First-principles data

## PtNi2Zn [I-4m2]
rMS-RPBEl results
E_f: -0.25 eV/atom

## Nb2TaMo [C2/m]
PBEsol results
wavenumber of the lowest-lying optical phonon at the Brillouin zone centre (negative if imaginary): 135.8 cm^-1
e-ph coupling constant: 0.744
300 K electron mean free path: 5.249 nm

## cubic AlCoPtZr [F4̄3m, #216]
vdW-DF2 results
remark: not the ground state
magnetic moment: 0.41 Bohr magnetons per atom

## hexagonal Al₂Rh₃La [P6/mmm, #191]
HSE06 results
remark: without LO-TO splitting
highest-frequency Γ mode without LO–TO splitting: 389 cm^-1